Computed values

Compound; System; Theory; Remark; Difference in gas-referenced transition-state energy between the covered and clean surfaces (covered − clean) [eV]
reaction Rh(MeCp)(chd)* → Rh(cyclo[CH2CHCHCHCHCH])(MeCp)* + H* on Rh(111) precovered with 7.6 O per nm²; 1.57 nm² cell, chd: 1,3-cyclohexadiene; RPBE//rev-vdW-DF2; "the layer has a lower arrangement that the search missed; the layer rearranges into a higher form than its reference, and a lower one may exist; the search may have missed a lower arrangement of the layer; it binds differently on the clean surface"; -0.15
reaction chd* → cyclo[CH2CHCHCHCHCH]* + H* on Ru(0001) precovered with 0.6 cymene per nm²; 1.59 nm² cell, chd: 1,3-cyclohexadiene, cymene: p-cymene; RPBE//rev-vdW-DF2; the clean surface's cell may differ in width; 0.33